Computed values

SrRhF6 in P-1, (10-1)-oriented surface, top layer F, then F, F and SrRh, from the bulk band edges by r2SCAN → IP 8.1 eV
ScSbSe3 in P2_1/m, magnesium-on-scandium substitution by DD-RSH-CAM → (0/1−) CTL above the VBM 0.03 eV, (0/1−) CTL below the CBM 1.21 eV
cotunnite-type calcium dihydride in Pnma, calcium self-interstitial by r2SCAN with HSE06 band edges → unpaired electron number in the q = +2 state 0.00, unpaired electron number in the q = +1 state 1
Mg3TeSe2 in Cc, hydrogen interstitial defect by DD-RSH-CAM → (1+/1−) CTL above the VBM 2.02 eV, (1+/1−) CTL below the CBM 2.02 eV
BT4 in Pmmn, neutral missing barium atom, in the barium-rich limit by r2SCAN → formation enthalpy 9.6 eV
CaCo2F6 in P-31m, (10-10)-oriented surface, top layer CoF2, then CaF2 by r2SCAN+U → bulk CBM minus lowest unoccupied surface-state energy 0.63 eV, mean of the two principal surface stresses (tension positive) 0.6 N/m
GaSe2 in P1, missing selenium atom, position 1a, x/a = 0.5, y/b = 0.89, z/c = 0.24 by DD-RSH-CAM (remark: From another starting structure this defect rearranged the whole cell, so a lower form exists, its energies are upper limits, and its levels may be wrong) → (0/1−) CTL above the VBM 1.32 eV, (0/1−) CTL below the CBM 0.48 eV
tetragonal BaTiO3 in P4mm, (100) surface, ending in TiO2 over BaO, from the bulk band edges by r2SCAN → IP 6.7 eV
Nb2P5 in Pnma, (101)-oriented surface, top layer a half-occupied layer of P, then P, Nb, a half-occupied layer of P and Nb by r2SCAN → vacuum work function 5.2 eV
Ag2GaAlS4 in I-4, (101)-oriented surface, top layer S, then Ga, from the bulk band edges by HSE06 → electron affinity χ 4.1 eV
YFe2O4 in R-3m, (10-17)-oriented surface, top layer O, then a half-occupied layer of Fe and O by r2SCAN → surface energy γ 0.9 J m-2
boron nitride in F-43m, pair made of a beryllium-on-boron substitution and a missing boron atom by HSE06 (remark: Be_B–v_B can rearrange into a lower defect) → E_bind for (Be_{B}-V_{B}) (q = 0) from Be_{B} (q = -1) + V_{B} (q = +1) (> 0 is attractive) 0.64 eV, E_bind for (Be_{B}-V_{B}) (q = -1) from Be_{B} (q = -1) + V_{B} (q = 0) (> 0 is attractive) -0.09 eV, E_bind for (Be_{B}-V_{B}) (q = -2) from Be_{B} (q = -1) + V_{B} (q = -1) (> 0 is attractive) -0.58 eV
PbZrO3 in Pbam, (011) surface, ending in O over O and O, from the bulk band edges by r2SCAN → electron affinity χ 2.9 eV
zinc-blende SiGe in F-43m, pair made of a carbon-on-silicon substitution and a tin-on-germanium substitution, ordered alloy by HSE06 (remark: C_Si–Sn_Ge(0) can rearrange into a lower defect) → spin magnetic moment in the 0 charge state 0 μ_B
AlCr2Se4 in Fd-3m, (100) surface, ending in Al over Cr2Se4 by r2SCAN → vacuum work function 4.7 eV
Y2BiO5 in P2_1/c, (102)-oriented surface, top layer a half-occupied layer of Y, then YBi by r2SCAN → Δz of surface Y (positive away from the slab center) -0.23 Å
La3NiRh3Ge4 in Immm, randomly mixed alloy by r2SCAN → mixing enthalpy 6.4 meV per atom, solid-solution interaction parameter W 0.094 eV per shared site, density 8.03 g/cm3, excess volume relative to Vegard's law 0.0 %
BaMg5As4 in P-3m1, Nd on Ba's site by r2SCAN with HSE06 band edges (remark: 4f levels left out) → (1+/0) CTL above the VBM 1.37 eV, (1+/0) CTL below the CBM 0.02 eV
LaV3O9 in P2_1/m, terbium-on-lanthanum substitution, in the growth limit that most favours this defect by r2SCAN with HSE06 band edges (remark: further charges may be stable) → formation energy (E_F = E_g/2) 0.70 eV
β-tricalcium dinitride, nitrogen self-interstitial by r2SCAN with HSE06 band edges → unpaired electron number in the q = +1 state 2, unpaired electron number in the q = 0 state 1, unpaired electron number in the q = -1 state 0.00
HgCd2O3 in R-3m, missing oxygen atom, at (0, 0, 0.5) on the 3b Wyckoff position by HSE06 (remark: further charges may be stable) → (2+/1+) CTL above the VBM 1.24 eV, (2+/1+) CTL below the CBM 0.07 eV, (1+/0) CTL above the VBM 1.30 eV, (1+/0) CTL below the CBM 0.02 eV
InAlSb2 in I-42d, hydrogen interstitial defect by HSE06 → (1+/1−) CTL above the VBM 0.66 eV, (1+/1−) CTL below the CBM 0.66 eV
RhSn4 in P3_121, (0001)-oriented surface, top layer a half-occupied layer of Sn, then Sn by r2SCAN → mean of the two principal surface stresses (tension positive) 0.2 N/m
P2Te2O9 in Cc, interstitial H by r2SCAN with HSE06 band edges → (1+/1−) CTL above the VBM 3.61 eV, (1+/1−) CTL below the CBM 1.46 eV